Calculated properties

BiPb2AsTe2 (#15)
functional: r2SCAN+rVV10
cell volume per atom: 31.3 Å^3/atom